Calculated properties

r²SCAN ΔSCF on r²SCAN+rVV10 geometries predicts that a Hf atom (in C8H19HfO3; bonded to 3 O, and to 2 O of the surface) of the adsorbed product of the step O-Hf(OtBu)3* + H2O → O-Hf(OH)(OtBu)2* + tBuOH (earlier: Hf(OtBu)4 binds at O-H and loses OtBu as tBuOH) on hydroxylated monoclinic HfO₂(1̄11) surface (2.3 terminal OH/nm², 2.3 bridging OH/nm²) (coverage 0.76 × 10¹⁴ cm⁻²) (remark: its lab check passed, but had no case like this; the product may have lower forms; less sure for a transition metal in a compound) has a Hf 4f7/2 binding energy shift relative to the substrate peak of 0.04 eV, an initial-state component of the Hf 4f7/2 binding energy shift with respect to the substrate line of -0.27 eV and a final-state component of the Hf 4f7/2 CLS (referenced to the substrate line) of 0.31 eV.